DFT results

Formula, Space group, Method, ΔE_f [eV per atom]
LiAl₄BO₈, "F4̄3m, No. 216", DFT-r2SCAN, -2.9
CsSr₄YAs₄, "P2₁/c, No. 14", r2SCAN+rVV10, -1.2
TiGeO3, R-3, r2SCAN+rVV10, -2.5
Y2Sc2ZrP3, P21/c, DFT-r2SCAN, -1.3